Crystal & Space group & Theory & Remark & Result \\
\hline
MgSn$_{2}$O$_{5}$ (magnesium tin oxide) & Cmcm, orthorhombic & DFT-r2SCAN & the crystal is unstable & energy required to liberate one O$_{2}$ molecule 5.30 eV per molecule \\
KSnO$_{2}$ (potassium tin oxide) & P-1, triclinic & DFT-r2SCAN & the crystal is unstable & energy required to liberate one O$_{2}$ molecule 5.11 eV per molecule \\
K2Sn2O3 & I213 & DFT-r2SCAN & - & energy required to liberate one O$_{2}$ molecule 6.43 eV per molecule; first-step weight loss due to O$_{2}$ release 13.2 % \\
layered Li$_{2}$MnO$_{3}$ & - & r2SCAN+U & - & energy required to liberate one O$_{2}$ molecule 5.73 eV per molecule; first-step weight loss due to O$_{2}$ release 6.8 % \\
Rb$_{2}$SnO$_{2}$ (rubidium tin oxide) & P2$_{1}$2$_{1}$2$_{1}$, orthorhombic & DFT-r2SCAN & - & energy required to liberate one O$_{2}$ molecule 6.52 eV per molecule; first-step weight loss due to O$_{2}$ release 3.7 % \\
CaCu$_{2}$O$_{4}$ (calcium copper oxide) & I4$_{1}$/a, tetragonal & DFT-r2SCAN & - & energy required to liberate one O$_{2}$ molecule 1.76 eV per molecule; first-step weight loss due to O$_{2}$ release 6.9 % \\
B$_{2}$MgO$_{6}$Sn & R-3, rhombohedral & DFT-r2SCAN & - & energy required to liberate one O$_{2}$ molecule 5.83 eV per molecule; first-step weight loss due to O$_{2}$ release 12.3 % \\
MgMnO3 & R-3 & r2SCAN+U & - & energy required to liberate one O$_{2}$ molecule 2.64 eV per molecule; first-step weight loss due to O$_{2}$ release 4.2 % \\